trigonal AcHLiSb (P3m1, no. 156) | r2SCAN, for one domain at 0 K | unsigned longitudinal piezoelectric modulus d in the c direction 13.7 pC/N
monoclinic GeNa2S4Zn (C2/c, no. 15) | a symmetry test for piezoelectricity | unsigned longitudinal piezoelectric modulus d in the c direction 0.0 pC/N | highest piezoelectric coupling k² for thickness-longitudinal vibration 0.0 % | highest longitudinal piezoelectric charge constant 0.0 pC/N | maximum longitudinal piezoelectric stress coefficient 0.00 C m⁻² | max. clamped-film piezoelectric constant e31,f 0.00 C m⁻² | highest longitudinal piezoelectric g constant 0 mV m/N
rhombohedral Br6CuNa2Sb (R3, no. 146) | r2SCAN+rVV10, for one domain at 0 K | unsigned longitudinal piezoelectric modulus d in the c direction 15.4 pC/N
orthorhombic CsF2IO2 (Pca21, no. 29) | r2SCAN+rVV10, for one domain at 0 K | unsigned longitudinal piezoelectric modulus d in the c direction 20.6 pC/N